ωB97X-D3(BJ) gives gaseous ZnEt2(PMe3) (name: diethyl(trimethylphosphine)zinc) a Hirshfeld partial charge on zinc of 0.37 e, a q_Hirshfeld per Et ligand of -0.30 e and a Hirshfeld charge on the trimethylphosphine ligand of 0.22 e.